DFT results

| Compound | Case | Method | Remark | ²H NMR quadrupolar coupling parameter C_Q [MHz] | EFG asymmetry parameter η |
|---|---|---|---|---|---|
| amorphous phase of In-Ga-Zn-O with 5:1:3 cation stoichiometry | H atom (of a hydroxyl; nearest O at 0.975 and 2.58 Å; its O has Zn at 1.96 Å (which has 4 O), In at 2.10 Å (5 O)) at interstitial H (charge -1; as a hydroxyl; nearest metals Zn at 2.4 Å, Zn at 2.5 Å, In at 2.5 Å, In at 2.9 Å and In at 3.3 Å) | HSE06 on r²SCAN geometries | such values missed their lab check, which had only other elements; a learned potential made the glass; it may ionize in a larger cell; metals trap two of the electrons, and in HSE06 such forms are almost never as stable as charge +1; includes a lasting rearrangement of the glass | 0.277 | 0.04 |
| amorphous phase of In-Ga-Zn-O with 2:3:1 cation stoichiometry | H atom (neighbours Zn at 1.62 Å (which has 3 O), Ga at 1.87 Å (5 O); nearest O at 2.42 and 2.45 Å) at interstitial H (charge -1; as H on metal; nearest metals Zn at 1.6 Å, Ga at 1.9 Å, Zn at 2.3 Å, Ga at 2.8 Å and Ga at 3.0 Å) | LAK on r²SCAN geometries | such values missed their lab check, which had only other elements; a learned potential made the glass; usually not the lowest form at this charge | 0.053 | 0.59 |
| amorphous In-Ga-O with In:Ga = 3:1 | H atom (neighbours Ga at 1.54 Å (which has 3 O); nearest O at 2.46 and 2.63 Å) at interstitial H (charge -1; as H on metal; nearest metals Ga at 1.5 Å, Ga at 3.0 Å, In at 3.0 Å, Ga at 3.1 Å and Ga at 3.2 Å) | HSE06 on r²SCAN geometries | such values missed their lab check, which had only other elements; a learned potential made the glass; usually not the lowest form at this charge | 0.084 | 0.03 |
| amorphous phase of In-Ga-Zn-O with 2:2:1 cation stoichiometry | H atom (neighbours Zn at 1.64 Å (which has 3 O), In at 1.93 Å (5 O); nearest O at 2.63 and 2.75 Å) at interstitial H (charge -1; as H on metal; nearest metals Zn at 1.6 Å, In at 1.9 Å, In at 3.0 Å, Zn at 3.3 Å and Zn at 3.3 Å) | LAK on r²SCAN geometries | such values missed their lab check, which had only other elements; a learned potential made the glass; usually not the lowest form at this charge; includes a lasting rearrangement of the glass | 0.058 | 0.42 |